Calculated properties

| compound | space group | theory | remark | mixing energy relative to MgGeO3 and ZnGeO3 in the C2/c structure [meV per atom] |
|---|---|---|---|---|
| Mg3ZnGe4O12 | C2, monoclinic | DFT-LDA | doubtful: it includes the strain energy of another functional's geometry | -0.996 |
| MgZnGe2O6 | C2/c, monoclinic | r2SCAN meta-GGA | doubtful: it includes the strain energy of another functional's geometry | -5.575 |